DFT results

Q: What does HSE06+BSE give for CdTeMoO6 [P-421m] (+3% uniaxial strain along [110])?
A: The binding energy of the first direct exciton is 0.784 eV, the energy of the lowest optically active exciton is 3.652 eV and the real part of the complex refractive index at 589 nm with excitonic effects is 2.374.

Q: What does r2SCAN give for Heusler Co2MnGa (-0.8% uniaxial strain along [110])?
A: The electronic density of states near the Fermi level (within about 0.2 eV) is 0.576 states/eV per atom, the mean Fermi velocity ⟨v_F⟩ is 2.305 10⁵ m/s, the spin polarization near E_F is 28.82 % and the highest spin moment of any atom is 2.833 μB.
As measured, unstrained Co2MnGa (L21, Fm-3m) has an ordered moment of 3 μB (for Mn).

Q: What does SevenNet-0 (machine-learned potential) give for MnFe5Ni6 [Cmmm] (remark: without LO-TO splitting)?
A: The highest optical phonon frequency at Γ is 280 cm⁻¹.

Task: estimate the r2SCAN result for Rb2LiI3Br6 [C2/m].
Answer: computed band gap E_g 1.92 eV

Q: What does TASK give for NaScPb2O6 [R3]?
A: The effective mass of electrons is 0.49 m₀.

Task: estimate the PBEsol result for Ag2CdCu3Ga2S8 [P1] (at 8 GPa).
Answer: cell volume per atom 18.2 A^3/atom

Task: estimate the evGW0@r²SCAN result for La3AuO6 [P2/m].
Answer: computed band gap E_g 3.83 eV

Task: estimate the HSE12s result for La4PtNi2Pd [Pmm2].
Answer: electronic density of states near the Fermi level (within about 0.2 eV) 0.646 states/eV per atom

Q: What does r²SCAN+D3(BJ) give for C4H10N4O2 [P2_1/c] (+3.6% shear strain between [010] and [001]) (remark: doubtful)?
A: The directional harmonic mean hole mass ⟨1/m_h*⟩⁻¹ is 5.810 m₀.

Task: estimate the HSE06 result for Li6TaBiO8 [Fmm2] (-3% uniaxial strain along [010]).
Answer: computed smallest valence-to-conduction band gap at the same k-point 3.953 eV, E_strain 4.260 meV atom⁻¹ and longitudinal stress in uniaxial tension (+) or compression (−) -4.779 GPa

Task: estimate the SevenNet-0 (machine-learned potential) result for MgNi5 [Cmmm].
Answer: wavenumber of the lowest-lying optical phonon at the Brillouin zone centre (negative if imaginary) 151.0 cm⁻¹

Q: What does HSE06+D3 give for SeO2Cl2 [Fdd2] (at 4 GPa)?
A: The effective mass of electrons is 0.63 m₀.